Calculated properties

orthorhombic Ga5As2PS3 in Pmm2, no. 25
functional: HSE
computed bandgap energy: 2.1 eV

Cs3Rb2ReO6 in C2/m
functional: r²SCAN shifted to the HSE06 gap
direct absorption onset at α = 1 μm⁻¹: 3.92 eV
computed optical absorption onset relative to Eg: 0.33 eV
direct absorption onset at α = 10 μm⁻¹: 4.13 eV
direct optical absorption coefficient α at λ = 589 nm: 0.00 per μm
ideal solar cell efficiency for a 0.5 μm thick absorber with direct absorption only: 0.1 %

monoclinic BaSr3Zr4Se12 in Pm, no. 6
functional: r²SCAN+rVV10
compression modulus: 52 GPa

rhombohedral Ca2NF in R-3m, no. 166
functional: r²SCAN
volume per atom: 15 Å³ per atom

double perovskite NaLa2RuO6
functional: r²SCAN shifted to the HSE06 gap
direct absorption onset at α = 1 μm⁻¹: 2.86 eV
computed optical absorption onset relative to Eg: 0.13 eV
direct absorption onset at α = 10 μm⁻¹: 3.04 eV
direct optical absorption coefficient α at λ = 589 nm: 0.00 per μm
ideal solar cell efficiency for a 0.5 μm thick absorber with direct absorption only: 5.3 %

rhombohedral Tl3CeSb3Se8 in R-3m, no. 166
functional: r²SCAN+rVV10
Sb 5s orbital occupancy per atom: 1.9
antimony 5s band centre (filled states only, valence band top at zero): -8.49 eV
Sb 5p orbital occupancy per atom: 2.4
Se 4p orbital occupancy per atom: 4.5
selenium 4p band centre (filled states only, valence band top at zero): -2.69 eV

A15 V3Pd
functional: r²SCAN
V 3d orbital occupancy per atom: 3.9
V 3d-band center vs. EF (occupied states): -1.62 eV
Pd 4d orbital occupancy per atom: 9.1
Pd 4d-band center vs. EF (occupied states): -4.45 eV

monoclinic FeC2O4·2H2O in C2/c, no. 15
functional: r²SCAN+U+rVV10
energy above the convex hull: 40 meV atom⁻¹
ρ: 2.52 g/cm^3

tetragonal MgAgAu14 in P4/mmm, no. 123
functional: r²SCAN
color coordinate L*: 86
a* (CIELAB colour): 14
colour coordinate b*: 26
C*: 29

tetragonal YMg11 in I41/amd, no. 141
functional: r²SCAN
partial DOS of Y 4d states at EF per eV and Y atom: 1.22

monoclinic NiP2S6 in C2, no. 5
functional: r²SCAN+rVV10
hole DOS effective mass: 3.8 m₀
effective DOS Nv (T = 300 K): 1.8e+20 cm⁻³
energy offset between the first and second valence bands: 0.14 eV

triclinic C18H15Cl6NO5 in P1, no. 1
functional: r²SCAN+rVV10
compression modulus: 13 GPa